Calculations on Cs2Na2SeTe in P4mm with r2SCAN+SOC yield a theoretical E_gap of 2.36 eV.